TASK run on an O vacancy near the interface of SiO2 on GaN(1-100), 1.4 Å into the amorphous SiO2 from interface 2, at a site bonded to 2 Si (remark: one site in one model; shallow levels aren't counted) finished: stable charge with the Fermi level at the VBM of GaN = 2 e, stable charge with the Fermi level at the CBM of GaN = 0.00 e
HISS run on N dangling bond (backed by three Ga) near the interface of Si3N4 on the polar faces of GaN, 1.0 Å from the Si3N4/N-face GaN(000-1) interface (interface 2), on the GaN side (remark: one site in one model; shallow levels aren't counted) finished: stable charge with the Fermi level at the VBM of GaN = 0.00 e, stable charge with the Fermi level at the CBM of GaN = -1 e
HISS run on missing O atom near the interface of an Al2O3 film on GaN(0001), 4.8 Å inside the a-Al2O3 layer, measured from interface 1 with the Ga-face (0001) of GaN, site bonded to 3 Al atoms (remark: one site in one model; shallow levels aren't counted; a lower structure may be missing) finished: stable charge with the Fermi level at the VBM of GaN = 2 e, stable charge with the Fermi level at the CBM of GaN = 0.00 e
TASK run on Ga dangling bond (backed by three N) with Ge in place of the Ga near the interface of Al2SiO5 on GaN(0001), 0.8 Å from the Al2SiO5/Ga-face GaN(0001) interface (interface 1), on the GaN side (remark: one site in one model; shallow levels aren't counted) finished: stable charge with the Fermi level at the VBM of GaN = 2 e, stable charge with the Fermi level at the CBM of GaN = 0.00 e
HSE06 run on interstitial H near the interface of pseudomorphic Al0.25Ga0.75N on GaN(0001), 5.0 Å into the Al0.25Ga0.75N from interface 1, the Ga face, (0001), of GaN against Al0.25Ga0.75N, bonded to 1 Ga + 1 N at charge +1, bonded to 1 Al + 2 Ga at charge -1 (remark: one site in one model; shallow levels aren't counted) finished: stable charge with the Fermi level at the VBM of GaN = 1 e, stable charge with the Fermi level at the CBM of GaN = -1 e
r2SCAN run on a Ga vacancy near the interface of pseudomorphic Al0.5Ga0.5N on GaN(0001), 6.0 Å into the Al0.5Ga0.5N from interface 2, the N face, (000-1), of GaN against Al0.5Ga0.5N, at a site bonded to 4 N (remark: one site in one model; shallow levels aren't counted; a nearby site is lower; a lower state of another sort isn't counted) finished: stable charge with the Fermi level at the VBM of GaN = 0.00 e, stable charge with the Fermi level at the CBM of GaN = -3 e